| crystal | space group | system | method | remark | work function [eV] |
|---|---|---|---|---|---|
| YbAu2Si2 | - | film, in (100) orientation,, about 11 Å thick, with silver in place of the outermost gold | DFT-PBEsol | - | 4.39 |
| Hf2TiSe6 | - | Sb_Ti center in a sheet, on 1 of 4 sublattice sites | DFT-HSE06 | - | 5.99 |
| Ni2CuIn | I4/mmm, tetragonal | (100) surface, 5.8 Å thick | DFT-PBEsol | - | 4.54 |
| MgNi6In5 | C2/m, monoclinic | (100) surface, 6.5 Å thick | DFT-PBEsol | - | 4.57 |
| Ti3AgS6 | R-3, rhombohedral | (11-20) surface, 5.8 Å thick | DFT-PBEsol | - | 5.12 |
| MgLaAu2Zn2 | P-3m1 | (11-20) surface, 4.5 Å film | DFT-PBEsol | - | 4.04 |
| Pt4Ni4Ga | - | film, in (100) orientation,, approximately 8 Å thick, indexed in the ordered unit cell, with Au on the outermost Ni sites | DFT (LDA) | - | 5.34 |
| SrMgZn2Ge2 | - | film, in (11-20) orientation,, approximately 9 Å thick, indexed in the ordered unit cell, with In on the outermost Zn sites | DFT (LDA) | - | 3.93 |
| Hf2TiSe2Te4 | - | neutral Ti-on-Te antisite (next to 3 Hf) in a sheet, 27-atom cell | r2SCAN+SOC | doubtful | 4.35 |
| MgZr3 | Pmmn, orthorhombic | (100) surface, 10.3 Å thick | DFT-r2SCAN | - | 4.08 |
| FeCo2Ni2 | R-3m, rhombohedral | (0001) surface, 10.1 Å thick | DFT-PBEsol | - | 5.26 |
| PtCu2 | P-3m1 | (10-10) surface, 4.6 Å film | DFT-PBEsol | - | 5.25 |
| RuIr4 | I4/m, tetragonal | (100) surface, 9.0 Å thick | DFT-PBEsol | - | 5.22 |
| ZrTiB4 | P6/mmm | (11-20) surface, 9.3 Å film | r2SCAN+D3(BJ) | - | 4.21 |
| RuCuZn2 | Fm-3m, cubic | (110) surface, 8.3 Å thick | N12 | - | 4.27 |
| Sc3GeTe2 | Fddd, orthorhombic | (001) surface, 18.0 Å thick | DFT-PBEsol | - | 3.79 |
| Nb7Mo | I4/mmm, tetragonal | (100) surface, 9.2 Å thick | r2SCAN+D3(BJ)-ATM | - | 4.52 |
| Ti2Ta2Ru3Cu | R3m, rhombohedral | (11-20) surface, 10.9 Å thick | r2SCAN+D3(BJ)-ATM | - | 4.49 |
| Co2NiAgAl4 | Cmmm, orthorhombic | (100) surface, 15.1 Å thick | BEEF-vdW | - | 4.20 |
| Pd3CuZn | Cmcm | (001) surface, 8.1 Å film | rVV10 | - | 5.15 |
| Ti5In2Bi | I4/mmm, tetragonal | (100) surface, 4.2 Å thick | vdW-DF3-opt2 | - | 4.22 |
| Cu2Al | - | (001) film, about 8 Å thick ({0001} on the underlying hexagonal axes), with Ti for the outermost Al | TM | - | 4.60 |
| Cd4FeOSe4 | I-4, tetragonal | (100) surface, 13.6 Å thick | DFT-PBEsol | - | 4.77 |
| VNi2Zn | P4/mmm, tetragonal | (110) surface, 5.4 Å thick | mBEEF | - | 4.54 |